r²SCAN+rVV10 gives a surface Mo atom (bonded to 10 Mo, and to Si of the adsorbate; 0.1 Å above the adsorbate-free surface's top heavy atom) beside intact adsorbed SiH3 on bare Mo(110) (coverage 0.89 per nm²) (remark: at best metastable, as a reacted form is lower) a shortest bond length Mo-Mo of 2.69 Å, a longest bond length Mo-Mo of 3.17 Å and a bond length Mo-Si (to the adsorbate) of 2.57 Å.